HoLuO3 [Pnma] was studied in DFT-r2SCAN (remark: 4f moments left out), where its net moment equals 0.00 μB per atom.
Within DFT-r2SCAN, Ac2TiGe2O9 [I222] is found to have a net moment of 0.00 μB per atom.
LuSCl [#59] was studied in r²SCAN+D4, where its net moment equals 0.00 μB per atom.
Within r²SCAN+rVV10, Bi2Sn3Se6 [#12] is found to have a net moment of 0.00 μB per atom.
Within DFT-r2SCAN, LuYSc2O6 [Pmn21] is found to have a net moment of 0.00 μB per atom.
Within HSE06+D3, PbLaTe2I [Pmm2] is found to have a net moment of 0.00 μB per atom.
ThGeS [#129] was studied in r²SCAN+rVV10, where its net moment equals 0.00 μB per atom.
ScRhPd2H2 [#139] was studied in DFT-r2SCAN, where its net moment equals 0.00 μB per atom.
Within DFT-r2SCAN, MnP [P63/mmc] is found to have a net moment of 0.00 μB per atom. Experimentally, MnP (Pnma) has a saturation moment per atom of 0.65 μB (saturation moment per Mn atom).
Within BEEF-vdW, PbInI3 [#148] is found to have a net moment of 0.00 μB per atom.
lithium hexafluorohafnate [#162] was studied in rev-vdW-DF2, where its net moment equals 0.00 μB per atom.
W2N3H [#194] was studied in rev-vdW-DF2, where its net moment equals 0.00 μB per atom.